Q: What does r²SCAN give for Sr$_{2}$SbO$_{2}$Se$_{2}$ in No. 12?
A: The field gradient Vzz (Sr) is 5.19 ×10²¹ V/m², the field gradient's asymmetry (Sr) is 0.67, the quadrupole coupling size (Sr) is 38.2 MHz, the highest NQR line (Sr) is 6.14 MHz, the field gradient Vzz (Sb) is -12.6 ×10²¹ V/m² and the field gradient's asymmetry (Sb) is 0.26.

Task: estimate the r2SCAN+rVV10 result for Pb2I3Br in P63mc.
Answer: field gradient Vzz (Br) -4.16 ×10²¹ V/m², field gradient's asymmetry (Br) 0.00, quadrupole coupling size (Br) 31.0 MHz and highest NQR line (Br) 15.5 MHz

Task: estimate the r²SCAN result for K$_{4}$(O$_{2}$)$_{6}$Cl in No. 204.
Answer: field gradient Vzz (K) 1.51 ×10²¹ V/m², field gradient's asymmetry (K) 0.02, quadrupole coupling size (K) 2.20 MHz, highest NQR line (K) 1.10 MHz, field gradient Vzz (Cl) -0.009 ×10²¹ V/m² and field gradient's asymmetry (Cl) 0.07

Task: estimate the r²SCAN result for Ba$_{3}$Sc$_{2}$O$_{7}$ (barium scandium oxide) in No. 139.
Answer: field gradient Vzz (Sc) 0.62 ×10²¹ V/m², field gradient's asymmetry (Sc) 0.00, quadrupole coupling size (Sc) 3.31 MHz and highest NQR line (Sc) 0.709 MHz

Task: estimate the r²SCAN result for SrCoC (strontium cobalt carbide) in No. 14.
Answer: field gradient Vzz (Sr) -5.49 ×10²¹ V/m², field gradient's asymmetry (Sr) 0.15, quadrupole coupling size (Sr) 40.5 MHz, highest NQR line (Sr) 6.73 MHz, field gradient Vzz (Co) 4.45 ×10²¹ V/m² and field gradient's asymmetry (Co) 0.92

Task: estimate the r²SCAN result for Tm$_{2}$Al$_{3}$Si$_{2}$ (thulium aluminum silicide) in No. 12.
Answer: field gradient Vzz (Si) 1.95 ×10²¹ V/m² and field gradient's asymmetry (Si) 0.58

Task: estimate the r2SCAN+rVV10 result for KNaHfCl$_{6}$ (potassium sodium hafnium chloride) in No. 163.
Answer: field gradient Vzz (K) -0.02 ×10²¹ V/m², field gradient's asymmetry (K) 0.00, quadrupole coupling size (K) 0.029 MHz, highest NQR line (K) 0.015 MHz, field gradient Vzz (Na) 0.22 ×10²¹ V/m² and field gradient's asymmetry (Na) 0.00

Q: What does r²SCAN give for the V-Ru-Rh compound V$_{3}$RuRh$_{2}$ in No. 65?
A: The field gradient Vzz (Ru) is 5.20 ×10²¹ V/m², the field gradient's asymmetry (Ru) is 0.07, the quadrupole coupling size (Ru) is 57.8 MHz and the highest NQR line (Ru) is 17.3 MHz.

Task: estimate the r²SCAN result for the Ni-Pt-Cu compound Ni$_{9}$Pt$_{2}$Cu in No. 123.
Answer: field gradient Vzz (Cu) 1.19 ×10²¹ V/m², field gradient's asymmetry (Cu) 0.00, quadrupole coupling size (Cu) 6.35 MHz and highest NQR line (Cu) 3.18 MHz

Q: What does r2SCAN+rVV10 give for C$_{5}$H$_{4}$BrNO in No. 33?
A: The field gradient Vzz (O) is 14.5 ×10²¹ V/m², the field gradient's asymmetry (O) is 0.43, the quadrupole coupling size (O) is 8.96 MHz, the highest NQR line (O) is 2.60 MHz, the field gradient Vzz (N) is -7.99 ×10²¹ V/m² and the field gradient's asymmetry (N) is 0.07.

Task: estimate the r2SCAN+U result for BiCu$_{2}$F$_{8}$ (bismuth copper fluoride) in No. 23.
Answer: field gradient Vzz (Bi) 13.0 ×10²¹ V/m², field gradient's asymmetry (Bi) 0.99, quadrupole coupling size (Bi) 133 MHz, highest NQR line (Bi) 20.3 MHz, field gradient Vzz (Cu) -19.4 ×10²¹ V/m² and field gradient's asymmetry (Cu) 0.05

Task: estimate the r²SCAN result for Fe14GaAl in Cmmm.
Answer: field gradient Vzz (Ga) 2.42 ×10²¹ V/m², field gradient's asymmetry (Ga) 0.52, quadrupole coupling size (Ga) 10.0 MHz, highest NQR line (Ga) 5.23 MHz, field gradient Vzz (Al) 1.21 ×10²¹ V/m² and field gradient's asymmetry (Al) 0.36

Task: estimate the r²SCAN result for Sr$_{3}$GdRhO$_{6}$ (strontium gadolinium rhodium oxide) in No. 167.
Answer: field gradient Vzz (Sr) 4.46 ×10²¹ V/m², field gradient's asymmetry (Sr) 0.76, quadrupole coupling size (Sr) 32.9 MHz, highest NQR line (Sr) 5.22 MHz, field gradient Vzz (Gd) -35.8 ×10²¹ V/m² and field gradient's asymmetry (Gd) 0.00

Task: estimate the r2SCAN+U result for Na$_{3}$Cu(AsO$_{4}$)(CO$_{3}$) in No. 11.
Answer: field gradient Vzz (Cu) -18.8 ×10²¹ V/m², field gradient's asymmetry (Cu) 0.45, quadrupole coupling size (Cu) 100 MHz, highest NQR line (Cu) 51.6 MHz, field gradient Vzz (C) 3.02 ×10²¹ V/m² and field gradient's asymmetry (C) 0.20

Q: What does r²SCAN give for the La-Y-Ni-In compound LaY$_{2}$Ni$_{3}$In$_{3}$ in No. 38?
A: The field gradient Vzz (La) is -6.64 ×10²¹ V/m², the field gradient's asymmetry (La) is 0.33, the quadrupole coupling size (La) is 33.1 MHz, the highest NQR line (La) is 7.01 MHz, the field gradient Vzz (Y) is 1.51 ×10²¹ V/m² and the field gradient's asymmetry (Y) is 0.75.

Task: estimate the r²SCAN result for the Ba-Mg-Al compound BaMg$_{8}$Al$_{4}$ in No. 139.
Answer: field gradient Vzz (Al) -0.64 ×10²¹ V/m², field gradient's asymmetry (Al) 0.55, quadrupole coupling size (Al) 2.26 MHz and highest NQR line (Al) 0.643 MHz

Q: What does r²SCAN give for CsTl(HF$_{2}$)$_{2}$ in No. 97?
A: The field gradient Vzz (Cs) is -3.57 ×10²¹ V/m², the field gradient's asymmetry (Cs) is 0.00, the quadrupole coupling size (Cs) is 0.296 MHz, the highest NQR line (Cs) is 0.063 MHz, the field gradient Vzz (Tl) is -2.34 ×10²¹ V/m² and the field gradient's asymmetry (Tl) is 0.00.

Task: estimate the r²SCAN result for the Ba-Pt-Au compound BaPt$_{3}$Au$_{2}$ in No. 191.
Answer: field gradient Vzz (Ba) 7.63 ×10²¹ V/m², field gradient's asymmetry (Ba) 0.00, quadrupole coupling size (Ba) 43.5 MHz and highest NQR line (Ba) 21.8 MHz

Task: estimate the r²SCAN result for GdY7O12 in I212121.
Answer: field gradient Vzz (Gd) -14.8 ×10²¹ V/m², field gradient's asymmetry (Gd) 0.53, quadrupole coupling size (Gd) 453 MHz and highest NQR line (Gd) 237 MHz

Task: estimate the r²SCAN result for Sr$_{3}$In$_{4}$Ge$_{2}$ (strontium indium germanide) in No. 12.
Answer: field gradient Vzz (Ge) -11.7 ×10²¹ V/m², field gradient's asymmetry (Ge) 0.32, quadrupole coupling size (Ge) 55.3 MHz and highest NQR line (Ge) 9.14 MHz

Task: estimate the r²SCAN result for Sc$_{4}$BCl$_{6}$ in No. 55.
Answer: field gradient Vzz (B) -0.22 ×10²¹ V/m², field gradient's asymmetry (B) 0.61, quadrupole coupling size (B) 0.216 MHz and highest NQR line (B) 0.114 MHz

Task: estimate the r²SCAN result for ScCr$_{2}$GeS$_{6}$ in No. 146.
Answer: field gradient Vzz (Sc) 0.51 ×10²¹ V/m², field gradient's asymmetry (Sc) 0.00, quadrupole coupling size (Sc) 2.69 MHz, highest NQR line (Sc) 0.576 MHz, field gradient Vzz (Ge) 0.88 ×10²¹ V/m² and field gradient's asymmetry (Ge) 0.00

Task: estimate the r²SCAN result for the Pd-Cu-Ag compound Pd$_{6}$CuAg in No. 123.
Answer: field gradient Vzz (Cu) -0.23 ×10²¹ V/m², field gradient's asymmetry (Cu) 0.00, quadrupole coupling size (Cu) 1.20 MHz, highest NQR line (Cu) 0.601 MHz, field gradient Vzz (Ag) 0.36 ×10²¹ V/m² and field gradient's asymmetry (Ag) 0.00

Q: What does r²SCAN give for Au$_{5}$Sb (gold antimonide) in No. 65?
A: The field gradient Vzz (Sb) is 5.49 ×10²¹ V/m², the field gradient's asymmetry (Sb) is 0.02, the quadrupole coupling size (Sb) is 72.1 MHz and the highest NQR line (Sb) is 21.6 MHz.

Q: What does r2SCAN+rVV10 give for CsRbNaBi in P-3m1?
A: The field gradient Vzz (Bi) is -4.68 ×10²¹ V/m², the field gradient's asymmetry (Bi) is 0.00, the quadrupole coupling size (Bi) is 47.7 MHz and the highest NQR line (Bi) is 7.96 MHz.

Q: What does r²SCAN give for the Ca-Pd-Zn compound Ca$_{2}$PdZn in No. 123?
A: The field gradient Vzz (Ca) is 0.57 ×10²¹ V/m², the field gradient's asymmetry (Ca) is 0.27, the quadrupole coupling size (Ca) is 0.558 MHz, the highest NQR line (Ca) is 0.119 MHz, the field gradient Vzz (Pd) is 2.14 ×10²¹ V/m² and the field gradient's asymmetry (Pd) is 0.00.

Task: estimate the r2SCAN+rVV10 result for K$_{2}$UOS$_{3}$ in No. 71.
Answer: field gradient Vzz (K) 0.51 ×10²¹ V/m², field gradient's asymmetry (K) 0.49, quadrupole coupling size (K) 0.749 MHz, highest NQR line (K) 0.389 MHz, field gradient Vzz (U) -27.7 ×10²¹ V/m² and field gradient's asymmetry (U) 0.78

Q: What does r2SCAN+rVV10 give for K$_{3}$NpZr$_{2}$Te$_{6}$ (potassium neptunium zirconium telluride) in No. 2?
A: The field gradient Vzz (Zr) is -2.57 ×10²¹ V/m², the field gradient's asymmetry (Zr) is 0.04, the quadrupole coupling size (Zr) is 10.9 MHz and the highest NQR line (Zr) is 3.28 MHz.

Q: What does r²SCAN give for IrGaB (iridium gallium boride) in No. 63?
A: The field gradient Vzz (Ga) is -6.16 ×10²¹ V/m², the field gradient's asymmetry (Ga) is 0.16, the quadrupole coupling size (Ga) is 25.5 MHz, the highest NQR line (Ga) is 12.8 MHz, the field gradient Vzz (B) is -1.11 ×10²¹ V/m² and the field gradient's asymmetry (B) is 0.27.

Q: What does r²SCAN give for YCu2F8 in I422?
A: The field gradient Vzz (F) is 14.7 ×10²¹ V/m² and the field gradient's asymmetry (F) is 0.18.

Q: What does r²SCAN give for TbAgAs$_{2}$ (terbium silver arsenide) in No. 62?
A: The field gradient Vzz (Ag) is 0.32 ×10²¹ V/m² and the field gradient's asymmetry (Ag) is 0.45.

Task: estimate the r²SCAN result for the Ca-Al-Sn compound Ca$_{4}$Al$_{2}$Sn$_{5}$ in No. 10.
Answer: field gradient Vzz (Al) -2.06 ×10²¹ V/m², field gradient's asymmetry (Al) 0.70, quadrupole coupling size (Al) 7.30 MHz and highest NQR line (Al) 2.03 MHz